Calculated properties

1. lanthanum aluminum oxide, O diffusion via vacancies, rhombohedral, 2+ charge state: RPA+ on r²SCAN's orbitals (remark: not checked against measurements) activation energy for one nearest-neighbor hop (2.68 Å) 0.75 eV
2. beryllia [No. 186], Ca_i diffusion, wurtzite, 2+ charge state: r2SCAN (remark: r2SCAN's barrier changed by +0.30 eV from the smaller supercell to the larger, so it may not be converged in the cell's size) migration energy for two-dimensional diffusion in the (0 0 1) plane 1.93 eV, migration barrier ΔEm in all three dimensions (upper limit) 2.13 eV
3. aluminum nitride, Co_i diffusion, 1+ charge state, unpaired electrons: 2: HSE06 (remark: this method missed its lab check) barrier height for (0 0 1) in-plane migration 1.60 eV
4. boron nitride, W_i diffusion, zinc-blende, 2+ charge state: r2SCAN (remark: this method missed its lab check) migration energy for three-dimensional diffusion 2.13 eV
5. ordered Si0.5Ge0.5, Ru_i diffusion, ordered zinc-blende, neutral charge state, unpaired electrons: 2: RPA+ on HSE06's orbitals (remark: The search reached its limit of time before it had tried every likely hop, so a lower path is likelier than usual) migration energy for three-dimensional diffusion 1.04 eV
6. carbon, Ag_i diffusion, diamond-cubic, 1+ charge state: RPA+ on HSE06's orbitals (remark: r2SCAN's value in the smaller cell, where this and the later corrections are taken, differs from the larger cell's by 0.36 eV; HSE06's own value at that k-point differs by 0.35 eV from that with the cell's usual sampling, so the defect's levels disperse or its state differs) migration energy for three-dimensional diffusion 3.58 eV
7. lithium tantalate [No. 161], Fe_i diffusion, rhombohedral, 3+ charge state, unpaired electrons: 5: HSE06 (remark: If the spin changes on the way, to 3 unpaired electrons, the barrier in r2SCAN could be as low as 2.51 eV) migration barrier in all three dimensions 2.69 eV
8. zirconium oxide, N_i diffusion, tetragonal, 3+ charge state: RPA+ on HSE06's orbitals (remark: The lowest form's or the saddle's largest moves, in the smaller cell and then in HSE06, add up to over 0.8 Å, so HSE06's value is less sure; In earlier runs, with structures that HSE06 relaxed itself, its barrier was 1.01 eV, so r2SCAN's may not suit this or the later methods; this method missed its lab check) migration energy for three-dimensional diffusion 0.96 eV
9. cadmium telluride, S_i diffusion, neutral charge state: HSE06 (remark: The final single points moved r2SCAN's barrier by +0.14 eV, so it depends on the k-points, or on which electronic state a run finds) migration barrier in all three dimensions 0.41 eV
10. hafnium dioxide [No. 14], N_i diffusion, monoclinic, 3+ charge state: r2SCAN migration energy for two-dimensional diffusion in the (1 0 0) plane 1.73 eV, migration barrier ΔEm in all three dimensions (upper limit) 2.61 eV
11. Al2O3 [R-3c], Ni migration by the interstitial mechanism, corundum, charge 0: HSE06 migration barrier in all three dimensions 1.50 eV
12. GeO2, Na migration by the interstitial mechanism, rutile, charge +1: RPA+ on HSE06's orbitals (remark: this method missed its lab check) E_mig for diffusion along [0 0 1] 0.22 eV